Computed values

With LAK, we obtain for BaPd5 in P6/mmm (r2SCAN structure) a ρλ along the a axis at constant λ of 14.9 ×10⁻¹⁶ Ω m², a product of bulk resistivity and electron mean free path for current along c, with constant mean free path of 8.34 ×10⁻¹⁶ Ω m² and a product of bulk resistivity and electron mean free path ρ_0λ (constant λ, conductivity averaged over directions) of 11.8 ×10⁻¹⁶ Ω m².
Calculations on full-Heusler Ni₂NbSn (r2SCAN-relaxed structure) with HSE (remark: the lattice has imaginary phonons at 295 K in one or more functionals) yield a ρ₀ × λ, isotropic constant electron mean free path of 12.3 ×10⁻¹⁶ Ω m².
Calculations on lanthanum diiodide in I4/mmm, tetragonal (r2SCAN-relaxed structure) with LAK (remark: without dispersion, so weakly bound layers or chains may lie too far apart) yield a ρλ along the a axis at constant λ of 28.1 ×10⁻¹⁶ Ω m², a product of bulk resistivity and electron mean free path for current along c, with constant mean free path of 973 ×10⁻¹⁶ Ω m² and a product of bulk resistivity and electron mean free path ρ_0λ (constant λ, conductivity averaged over directions) of 41.5 ×10⁻¹⁶ Ω m².
With r²SCAN, we obtain for Ru9Zn7Sb8 in Fm-3m (r2SCAN structure) a ρ₀ × λ, isotropic constant electron mean free path of 38.5 ×10⁻¹⁶ Ω m².
Calculations on Fe3Al2Si4 in Cmcm (r2SCAN structure, axes a < c < b) with HSE yield a ρλ along the a axis at constant λ of 9.57 ×10⁻¹⁶ Ω m², a (ρ₀λ)_b, constant mean free path of 206 ×10⁻¹⁶ Ω m², a product of bulk resistivity and electron mean free path for current along c, with constant mean free path of 205 ×10⁻¹⁶ Ω m² and a product of bulk resistivity and electron mean free path ρ_0λ (constant λ, conductivity averaged over directions) of 26.3 ×10⁻¹⁶ Ω m².
Calculations on ZrNbP in Pnma, orthorhombic (DFT-r2SCAN optimised structure, b_0 < a_0 < c_0) with GGA-PBEsol yield a ρλ along the a axis at constant λ of 16.7 ×10⁻¹⁶ Ω m², a (ρ₀λ)_b, constant mean free path of 21.0 ×10⁻¹⁶ Ω m², a product of bulk resistivity and electron mean free path for current along c, with constant mean free path of 17.4 ×10⁻¹⁶ Ω m² and a product of bulk resistivity and electron mean free path ρ_0λ (constant λ, conductivity averaged over directions) of 18.2 ×10⁻¹⁶ Ω m².
With GGA-PBEsol, we obtain for CaIrSn₂ in Cmcm, orthorhombic (crystal structure from r2SCAN, cell edges a, c, b in order of increasing length) a ρλ along the a axis at constant λ of 15.6 ×10⁻¹⁶ Ω m², a (ρ₀λ)_b, constant mean free path of 27.5 ×10⁻¹⁶ Ω m², a product of bulk resistivity and electron mean free path for current along c, with constant mean free path of 19.8 ×10⁻¹⁶ Ω m² and a product of bulk resistivity and electron mean free path ρ_0λ (constant λ, conductivity averaged over directions) of 19.9 ×10⁻¹⁶ Ω m².
With r²SCAN+SOC, we obtain for hexagonal yttrium disilicide (r2SCAN-relaxed structure) (remark: the lattice has imaginary phonons at 295 K in one or more functionals) a ρλ along the a axis at constant λ of 6.73 ×10⁻¹⁶ Ω m², a product of bulk resistivity and electron mean free path for current along c, with constant mean free path of 12.9 ×10⁻¹⁶ Ω m² and a product of bulk resistivity and electron mean free path ρ_0λ (constant λ, conductivity averaged over directions) of 8.00 ×10⁻¹⁶ Ω m².